| compound | space group | system | functional | remark | result | experiment |
|---|---|---|---|---|---|---|
| Tl2WO4 (thallium(I) tungstate) | No. 62 | - | r²SCAN | - | formation energy -1.75 eV per atom | Tl2WO4 (phase not stated): formation enthalpy = -1159 kJ/mol (298 K) |
| C16Hf8LiS12Ti16 | No. 160 | - | r²SCAN | - | formation energy -1.26 eV per atom | - |
| HfPt5Sn(001) surface | No. 123 | - | LDA | - | surface formation energy 1.57 J/m^2 | - |
| AgI5Li4 | No. 82 | - | r²SCAN+rVV10 | - | shear modulus 5 GPa; tensile modulus 14 GPa | - |
| Sn3O4 (tritin tetraoxide) | No. 14 | - | r²SCAN+rVV10 | - | formation energy -1.65 eV per atom | - |
| Ba5Ge3 | P4/ncc | - | PBEsol | - | magnetization M 0.00 μ_B/atom | - |
| AlCaCrO4(010) surface | No. 11 | - | r²SCAN | - | IP 3.92 eV | - |
| NdAlO3 | Imma | - | r²SCAN | without LO-TO splitting | maximum zone-center phonon frequency (no LO-TO splitting) 776 cm-1 | - |
| BaSi2O5 | C2/c | (001) surface | r²SCAN | - | CBM depth below vacuum (semi-local functional) -0.26 eV; semilocal ionisation potential IP = E_vac − E_V 5.22 eV | - |
| La2Si | I4/mcm | (110) surface | r²SCAN | perhaps lowered by a distortion | surface formation energy 0.93 J/m^2 | - |
| NiOV3 | No. 63 | - | r²SCAN | - | bulk modulus B_0 174 GPa | - |
| β-cuprous iodide | No. 186 | - | HSE06 | - | calculated smallest direct band-gap energy E_g,dir 2.75 eV; calculated E_g (with SOC) 2.52 eV | CuI (F-43m): band gap = 3.1 eV (approximate value); CuI (γ, F-43m): band gap = 3.1 eV (direct) |
| Ca3Ge6Y7 | No. 149 | - | r²SCAN | - | average formation energy E_f for a vacancy set 1.71 eV | - |
| N4Re2Zn | No. 194 | - | r²SCAN | - | calculated smallest direct band-gap energy E_g,dir 1.88 eV | - |
| Ca5Au2Pb4 | Pbam | (011) surface | r²SCAN | - | E_vac − E_F 3.16 eV | - |
| NbMo3B5 | Cmcm | - | r²SCAN | - | formation energy -0.60 eV per atom | - |
| tetragonal sodium tetrahydroborate | No. 137 | - | r²SCAN+rVV10 | - | bulk modulus B_0 24 GPa | bulk modulus = 22.2 GPa (tetragonal) |
| Au3Ba2Cs | No. 63 | - | r²SCAN | - | volume per atom 35.7 Å^3/atom | - |
| brownmillerite barium indium oxide | - | - | HSE06 | - | formation energy -2.11 eV per atom | - |
| AlBeNi3Si5 | No. 156 | - | r²SCAN | - | magnetization M 0.00 μ_B/atom | - |
| BaLa2O4 | No. 227 | - | HSE06 | - | calculated band gap 4.87 eV | - |
| SrZnO2 (strontium zincate) | No. 123 | - | r²SCAN | - | bulk modulus B_0 113 GPa | - |
| CsCl-type YZn | - | - | r²SCAN | - | bulk modulus B_0 66 GPa | bulk modulus = 62 GPa |
| O32SbSr16Zr7 | No. 2 | - | r²SCAN0 | - | volume per atom 15.2 Å^3/atom | - |
| LiNiSn(100) surface | No. 59 | spin polarization neglected | r²SCAN | - | E_vac − E_F 3.63 eV | - |
| F2HInK2S2 | No. 20 | - | r²SCAN+rVV10 | - | formation energy -1.80 eV per atom | - |
| BiScO4 | Pca21 | - | r²SCAN+rVV10 | - | formation energy -2.16 eV per atom | - |
| N2SiTi3 | No. 194 | - | r²SCAN | - | shear modulus 138 GPa; tensile modulus 342 GPa | - |
| GeO5Sn4 | No. 85 | - | r²SCAN | - | volume per atom 17.2 Å^3/atom | - |
| AlGe3O9Sc | No. 2 | - | DD-r²SCANH with spin-orbit coupling | - | minimum direct energy gap less the fundamental gap with the dielectric-dependent hybrid DD-r²SCANH 0.00 eV | - |
| Mg6ScZr5N12 | I-4m2 | - | r²SCAN | - | magnetization M 0.00 μ_B/atom | - |
| B4FN3O | No. 62 | - | HSE06 | - | calculated band gap 6.13 eV | - |